Simulation summary

binary-encounter-Bethe (BEB) theory on Hartree-Fock orbitals with an ωB97M-V threshold predicts that gaseous Ge(O)Me (name: methyloxogermanium) (remark: not checked against measurements; its ionization threshold is unsure) has a maximum total electron-impact ionization cross section of 7.40 Å² and a peak position of the electron-impact ionization cross section of 72 eV. harmonic transition-state theory on r²SCAN+rVV10//rev-vdW-DF2 gives Ru(10-15): CCHCHC* → 2 CHC* (remark: the same calculation in rev-vdW-DF2 missed its lab check on barriers) a 200 °C forward rate constant, log10(k/s⁻¹) of 4.2, a 300 °C forward rate constant, log10(k/s⁻¹) of 5.8, a 400 °C forward rate constant, log10(k/s⁻¹) of 6.9 and a log10 of the reverse rate constant in s⁻¹ at 300 °C, per site at unit coverages of -1.2. HSE predicts that a substitutional chlorine impurity (Cl_O) in an amorphous oxide of In and Zn in the atomic ratio 1:3 (Fermi level at the CB minimum, reservoirs ½Cl2 and ½O2) (remark: a learned potential made the glass; not checked against measurements; some sites trap no further electrons) has a standard deviation of the formation energy over sites, charge state +1 of 0.47 eV. LDA gives polar o-Hf0.5Zr0.5O2 with 3.12% of the cations replaced by Mg and 1.56% of the O sites left vacant as compensation ((111) film, -1% biaxial strain, Zr16Hf15MgO63 SQS cell, homogeneous polarization switching via Pbcm with O crossing the cation planes) (remark: not checked against measurements) a polarisation switching barrier of 140.7 meV per formula unit, an E_reversed − E_initial (dopants fixed in place) of 0.8 meV per formula unit and a half of the polarisation reversal 2P_s along the c-axis of 65.2 μC/cm².